Relaxed structures from a DFT study of Fe on Ge's site in GeO2 (P42/mnm)

They can include metastable forms and reference structures, such as a clean host or a free molecule. Learned potentials proposed many of the starting structures, and made any amorphous part.

A periodic cell (FeGe47O96, charge +1, net moment 3 μB), relaxed in r2SCAN:
144
Lattice="0 8.8232 8.6103 8.8232 0 -8.6103 0 8.8232 -8.6103" pbc="T T T"
O 7.469 7.472 -14.35
Ge 6.621 6.614 -12.914
O 5.269 7.973 -12.914
O 7.965 9.682 -12.914
O 7.469 7.472 -11.479
Ge 4.436 8.849 -11.486
O 5.766 10.178 -11.478
O 7.468 11.88 -11.478
Ge 8.797 13.21 -11.486
O 5.253 7.96 -10.053
O 3.547 9.665 -10.053
O 7.981 14.099 -10.053
O 7.966 5.266 -10.044
Ge 6.618 6.614 -10.045
O 7.966 9.68 -10.046
Ge 6.617 11.029 -10.037
O 5.268 12.378 -10.046
O 7.473 3.063 -8.609
Ge 4.411 4.412 -8.602
O 5.762 5.762 -8.609
O 3.061 7.473 -8.608
O 7.471 7.474 -8.61
Ge -0.001 8.824 -8.602
Ge 4.41 8.823 -8.609
O 5.76 10.173 -8.61
O 7.473 11.886 -8.61
O 7.966 0.857 -7.172
Ge 6.617 2.206 -7.182
O 5.268 3.555 -7.172
O 3.555 5.268 -7.173
O 7.981 5.276 -7.165
Ge 2.205 6.618 -7.168
Ge 6.615 6.621 -7.173
O 0.855 7.968 -7.173
O 5.268 7.97 -7.174
O 3.557 9.68 -7.174
O 7.97 9.676 -7.178
Ge 2.209 11.028 -7.173
Ge 6.617 11.029 -7.173
O 5.263 12.383 -7.178
O 7.966 14.089 -7.174
Ge 6.619 15.437 -7.173
O 5.766 1.355 -5.741
O 3.06 3.058 -5.74
O 7.468 3.057 -5.741
Ge 4.411 4.412 -5.738
Ge 8.797 4.387 -5.733
O 1.349 5.762 -5.738
O 5.765 5.763 -5.74
O 3.061 7.473 -5.738
O 7.48 7.472 -5.737
Ge -0.001 8.824 -5.738
Ge 4.41 8.822 -5.739
Ge 8.822 8.824 -5.75
O 1.35 10.177 -5.74
O 5.763 10.176 -5.736
O 3.059 11.893 -5.737
O 7.47 11.883 -5.736
Ge 4.412 13.235 -5.749
O 5.753 14.587 -5.737
O 3.56 0.858 -4.304
Ge 2.202 2.21 -4.304
Ge 6.617 2.206 -4.304
O 5.269 3.554 -4.304
O 3.557 5.266 -4.304
O 7.965 5.263 -4.304
Ge 2.205 6.618 -4.304
Ge 6.612 6.621 -4.304
O 0.854 7.969 -4.304
O 5.269 7.97 -4.304
O 3.558 9.681 -4.304
O 7.984 9.662 -4.304
Ge 2.209 11.025 -4.304
Ge 6.617 11.029 -4.304
O 0.85 12.377 -4.304
O 5.25 12.396 -4.304
O 3.535 14.111 -4.304
O 7.965 14.088 -4.304
O 3.06 3.058 -2.869
Ge 0 4.413 -2.87
Ge 4.411 4.412 -2.871
O 1.349 5.762 -2.87
O 5.765 5.763 -2.869
O 3.061 7.473 -2.87
O 7.48 7.472 -2.872
Ge -0.001 8.824 -2.871
Ge 4.41 8.822 -2.87
Ge 8.822 8.824 -2.859
O 1.35 10.177 -2.869
O 5.763 10.176 -2.872
O 3.059 11.893 -2.872
O 7.47 11.883 -2.872
Ge 4.411 13.235 -2.859
O 1.362 14.598 -2.901
O 5.753 14.587 -2.872
O 3.048 16.284 -2.901
Ge 2.201 2.208 -1.435
O 0.853 3.555 -1.434
O 3.555 5.268 -1.435
Ge 2.205 6.618 -1.441
Ge 6.615 6.621 -1.435
O 0.855 7.968 -1.435
O 5.268 7.97 -1.434
O 3.557 9.68 -1.434
O 7.97 9.676 -1.43
Ge 2.209 11.028 -1.435
Ge 6.617 11.029 -1.435
O 0.863 12.393 -1.443
O 5.263 12.383 -1.43
O 3.547 14.099 -1.438
Ge 2.205 15.441 -1.418
O 0.863 16.783 -1.438
O 1.349 1.352 0.002
O 3.061 3.061 0
Ge 0 4.413 0.001
Ge 4.411 4.412 -0.006
O 1.349 5.762 0
O 5.762 5.762 0
O 3.061 7.473 0
O 7.471 7.474 0.002
Ge -0.001 8.824 -0.006
Ge 4.41 8.823 0.001
O 1.349 10.175 0
O 5.76 10.173 0.001
O 3.061 11.884 0.002
Ge 0 13.236 0.001
O 1.349 14.585 0.002
O 0.863 3.57 1.445
O 3.547 5.276 1.441
Ge 2.205 6.618 1.42
O 0.863 7.96 1.441
O 5.253 7.96 1.445
O 3.547 9.665 1.445
Ge 2.202 11.031 1.437
O 0.853 12.378 1.436
O 1.362 5.775 2.904
O 3.048 7.461 2.903
Ge 4.436 8.849 2.877
O 1.351 10.166 2.874
Ge 0 13.236 2.872
Fe 2.205 6.618 4.306
O 0.875 7.947 4.306
O 0.853 12.378 4.306
O 1.351 10.166 5.739

A periodic cell (FeGe47O96, net moment 2 μB), relaxed in r2SCAN:
144
Lattice="0 8.8232 8.6103 8.8232 0 -8.6103 0 8.8232 -8.6103" pbc="T T T"
O 7.472 7.472 -14.35
O 7.966 5.267 -12.915
Ge 6.615 6.619 -12.915
O 5.267 7.968 -12.915
O 7.968 9.678 -12.915
O 7.472 7.472 -11.48
Ge 4.405 8.817 -11.483
O 5.76 10.172 -11.48
O 7.474 11.886 -11.48
O 7.966 5.266 -10.046
Ge 6.616 6.617 -10.045
O 5.263 7.964 -10.045
O 3.552 9.675 -10.045
O 7.967 9.679 -10.046
Ge 6.617 11.029 -10.048
O 5.267 12.379 -10.046
O 7.971 14.094 -10.045
Ge 8.821 0.002 -8.608
O 7.473 3.062 -8.609
Ge 4.413 4.41 -8.608
O 5.763 5.761 -8.609
O 3.061 7.473 -8.608
O 7.471 7.474 -8.611
Ge 4.41 8.822 -8.61
Ge 8.821 8.825 -8.611
O 5.761 10.173 -8.611
O 3.062 11.883 -8.611
O 7.473 11.885 -8.611
Ge 4.413 13.233 -8.611
O 5.763 14.584 -8.611
O 7.967 0.856 -7.173
Ge 6.617 2.206 -7.172
O 5.267 3.556 -7.173
O 3.556 5.267 -7.174
O 7.971 5.271 -7.174
Ge 2.205 6.618 -7.176
Ge 6.618 6.618 -7.175
O 0.854 7.969 -7.174
O 5.268 7.969 -7.174
O 3.557 9.681 -7.174
O 7.967 9.679 -7.174
Ge 2.206 11.03 -7.175
Ge 6.617 11.029 -7.176
O 5.267 12.379 -7.174
O 7.966 14.089 -7.174
Ge 6.616 15.441 -7.175
O 5.76 1.349 -5.739
O 3.06 3.061 -5.74
O 7.474 3.063 -5.739
Ge 4.411 4.412 -5.739
O 1.35 5.762 -5.74
O 5.763 5.763 -5.74
O 3.061 7.473 -5.74
O 7.476 7.471 -5.739
Ge 0 8.823 -5.739
Ge 4.411 8.823 -5.739
O 1.351 10.175 -5.74
O 5.763 10.175 -5.736
O 3.059 11.889 -5.739
O 7.471 11.884 -5.736
Ge 4.404 13.242 -5.744
O 5.758 14.587 -5.739
O 3.556 0.856 -4.305
Ge 2.207 2.204 -4.305
Ge 6.617 2.206 -4.305
O 0.855 3.555 -4.305
O 5.266 3.557 -4.305
O 3.555 5.268 -4.305
O 7.967 5.267 -4.305
Ge 2.205 6.618 -4.305
Ge 6.619 6.616 -4.305
O 0.855 7.968 -4.305
O 5.268 7.968 -4.305
O 3.556 9.68 -4.305
O 7.98 9.666 -4.305
Ge 2.204 11.031 -4.305
Ge 6.617 11.029 -4.305
O 0.855 12.379 -4.305
O 5.254 12.392 -4.305
O 3.536 14.111 -4.305
O 3.06 3.061 -2.869
Ge 0 4.412 -2.87
Ge 4.411 4.412 -2.87
O 1.35 5.762 -2.87
O 5.763 5.763 -2.869
O 3.061 7.473 -2.87
O 7.476 7.471 -2.871
Ge 0 8.823 -2.87
Ge 4.411 8.823 -2.87
O 1.351 10.175 -2.869
O 5.763 10.175 -2.873
O 3.059 11.889 -2.871
O 7.472 11.884 -2.873
Ge 0.006 13.241 -2.873
Ge 4.404 13.242 -2.866
O 1.356 14.592 -2.871
O 5.758 14.587 -2.871
O 3.054 16.29 -2.871
Ge 2.205 2.205 -1.434
O 0.854 3.555 -1.436
O 3.556 5.267 -1.435
Ge 2.205 6.618 -1.433
Ge 6.618 6.618 -1.434
O 0.854 7.969 -1.435
O 5.268 7.969 -1.436
O 3.557 9.681 -1.436
O 7.967 9.679 -1.435
Ge 2.206 11.03 -1.434
Ge 6.617 11.029 -1.434
O 0.859 12.383 -1.435
O 5.267 12.379 -1.435
O 3.557 14.089 -1.431
Ge 2.205 15.441 -1.44
O 0.854 16.792 -1.431
O 1.349 1.352 0.002
Ge 0.001 4.413 0.001
O 1.35 5.762 -0.001
O 3.061 7.473 -0.001
O 7.471 7.474 0.002
Ge 4.41 8.822 0.001
O 1.349 10.175 0
O 5.761 10.173 0.002
O 3.062 11.883 0.002
Ge 0.001 13.236 0.001
O 1.35 14.586 0.002
O 0.859 3.56 1.436
O 3.557 5.266 1.432
Ge 2.205 6.618 1.441
O 0.854 7.969 1.432
O 5.263 7.964 1.436
O 3.552 9.675 1.436
Ge 2.205 11.028 1.436
O 0.854 12.378 1.437
Ge 0.006 4.418 2.874
O 1.356 5.768 2.872
O 3.055 7.467 2.872
Ge 0.007 8.816 2.867
Ge 4.405 8.817 2.874
O 1.352 10.17 2.872
Ge 0 13.236 2.871
Fe 2.205 6.618 4.306
O 0.875 7.948 4.306
Ge 0.007 8.816 5.745
O 1.352 10.17 5.74

A periodic cell (FeGe47O96, charge -1, net moment 5 μB), relaxed in r2SCAN:
144
Lattice="0 8.8232 8.6103 8.8232 0 -8.6103 0 8.8232 -8.6103" pbc="T T T"
O 7.464 7.464 -14.348
O 7.97 5.271 -12.917
Ge 6.619 6.619 -12.92
O 5.271 7.971 -12.917
O 7.967 9.679 -12.902
Ge 6.617 11.029 -12.912
Ge 8.818 4.413 -11.481
O 7.472 7.472 -11.478
Ge 4.412 8.819 -11.481
O 5.762 10.172 -11.478
O 7.475 11.883 -11.478
O 5.27 12.377 -10.051
O 7.965 5.27 -10.043
Ge 6.616 6.617 -10.046
O 5.27 7.966 -10.043
O 3.566 9.678 -10.049
O 7.967 9.679 -10.042
Ge 6.615 11.031 -10.044
O 7.967 14.08 -10.049
O 7.474 3.059 -8.61
Ge 4.411 4.412 -8.61
Ge 8.818 4.405 -8.61
O 5.762 5.763 -8.61
O 3.059 7.474 -8.61
O 7.473 7.473 -8.61
Ge 4.404 8.819 -8.61
O 5.762 10.173 -8.61
O 7.474 11.884 -8.61
Ge 6.631 2.192 -7.164
O 5.268 3.555 -7.175
O 3.554 5.268 -7.175
O 7.965 5.27 -7.176
Ge 2.191 6.632 -7.164
Ge 6.616 6.617 -7.174
O 5.27 7.966 -7.176
O 3.566 9.678 -7.17
O 7.967 9.679 -7.177
Ge 2.213 11.037 -7.182
Ge 6.615 11.031 -7.175
O 5.27 12.377 -7.168
O 7.967 14.08 -7.17
Ge 6.609 15.433 -7.182
O 7.939 0.883 -7.095
O 0.883 7.94 -7.095
O 5.736 1.367 -5.725
O 3.06 3.06 -5.737
O 7.456 3.087 -5.725
Ge 4.411 4.412 -5.741
Ge 8.818 4.413 -5.738
O 1.366 5.737 -5.725
O 5.762 5.763 -5.737
O 3.087 7.456 -5.725
O 7.472 7.472 -5.742
Ge 0 8.823 -5.742
Ge 4.412 8.819 -5.738
O 1.358 10.182 -5.737
O 5.762 10.172 -5.742
O 3.064 11.888 -5.741
O 7.475 11.883 -5.742
Ge 4.411 13.235 -5.739
O 5.758 14.582 -5.741
Ge 2.204 2.204 -4.3
O 5.265 3.558 -4.301
O 3.557 5.266 -4.301
O 7.97 5.271 -4.303
Ge 2.205 6.618 -4.301
Ge 6.619 6.619 -4.3
O 0.856 7.968 -4.292
O 5.271 7.971 -4.303
O 3.551 9.676 -4.307
O 7.967 9.679 -4.317
Ge 2.204 11.028 -4.309
Ge 6.617 11.029 -4.308
O 0.852 12.376 -4.307
O 5.265 12.381 -4.308
O 3.557 14.089 -4.308
O 3.064 3.065 -2.868
Ge 4.411 4.412 -2.87
O 1.348 5.763 -2.868
O 5.758 5.759 -2.868
O 3.06 7.475 -2.868
O 7.464 7.464 -2.872
Ge 0 8.823 -2.868
Ge 4.41 8.828 -2.871
O 1.351 10.175 -2.868
O 5.736 10.191 -2.884
O 3.06 11.884 -2.873
O 7.456 11.91 -2.884
Ge 0.004 13.234 -2.871
Ge 4.411 13.235 -2.868
O 1.366 14.56 -2.884
O 5.762 14.586 -2.873
O 3.087 16.279 -2.884
O 7.939 9.706 -1.515
O 0.883 16.764 -1.515
Ge 2.213 2.214 -1.427
O 0.855 3.567 -1.439
O 3.553 5.27 -1.441
Ge 2.208 6.615 -1.434
Ge 6.609 6.61 -1.427
O 0.855 7.968 -1.432
O 5.257 7.968 -1.439
O 3.552 9.681 -1.433
Ge 2.206 11.03 -1.435
Ge 6.631 11.015 -1.445
O 0.858 12.376 -1.433
O 5.268 12.378 -1.434
O 3.554 14.092 -1.434
Ge 2.191 15.455 -1.445
Fe 0 0 0.001
O 1.402 1.403 0.001
O 3.09 3.09 0.001
Ge 4.411 4.412 0.001
O 5.733 5.734 0.001
O 1.348 5.763 0.001
O 7.421 7.421 0.001
O 3.061 7.474 0.001
Ge 0 8.823 0.001
Ge 4.418 8.828 0.001
O 1.349 10.174 0.001
O 5.764 10.173 0.001
O 3.06 11.884 0.001
Ge 0.004 13.242 0.001
O 1.349 14.588 0.001
O 0.855 3.567 1.44
O 3.553 5.27 1.442
Ge 2.208 6.615 1.435
O 0.855 7.968 1.433
O 5.257 7.968 1.44
O 3.552 9.681 1.434
Ge 2.206 11.03 1.436
O 0.858 12.376 1.434
O 1.348 5.763 2.869
O 3.06 7.475 2.869
Ge 0 8.823 2.869
Ge 4.41 8.828 2.872
O 1.351 10.175 2.869
Ge 0.004 13.234 2.872
Ge 2.205 6.618 4.303
O 0.856 7.968 4.293
O 3.551 9.676 4.308
O 0.852 12.376 4.308
Ge 0 8.823 5.743
O 1.358 10.182 5.738
